crystal & space group & case & theory & remark & result & experimental value \\
\hline
In2Ga4SeS5 & - & Cd substituting for Ga (site 1 of 4) in a sheet, 1 in 12 & HSE03 & doubtful & EA 5.65 eV & - \\
InGaO3 & - & (100) film, about 13 Å thick (on the ordered crystal's own axes), with Gd for the outermost In & r2SCAN meta-GGA & - & IP 6.24 eV & - \\
rutile SnO2 & P42/mnm & (001) surface, 6.5 Å film & optB86b-vdW & - & IP 7.05 eV & SnO2 (P42/mnm): ionisation energy 8.6 eV \\
Zn2SeTe & R3m & (11-20) surface, 8.4 Å film & DFT (PBE) & - & theoretical direct band gap 1.667 eV & bulk ZnSe0.5Te0.5 (alloy, F-43m): band gap 2.3 eV \\